Compound & Case & Functional & Remark & net Cu deposition per ALD cycle at 100 °C [atoms/nm²] \\
\hline
thermal ALD of Cu on Cu(111) from Cu(dmap)2, then O3, then H2 & doses: 10 Pa for 2 s then 100 Pa for 10 s then 100 Pa for 10 s, with 5 s purges, dmap: 1-dimethylamino-2-propoxide & a mean-field microkinetic model on optB88-vdW//rev-vdW-DF2 (worse than guessing on published processes) & this model missed its lab check; deposition by the precursor itself is probably false at low temperatures; the precursor already loosens a ligand as it lands; the model has no sink for the precursor's carbon, so any that stays limits growth; saturation is unsure, as dense layers rebuild the surface; no growth of Cu, with solid CuO favoured; that may be false, as this functional puts deposition too far uphill & 0.00 \\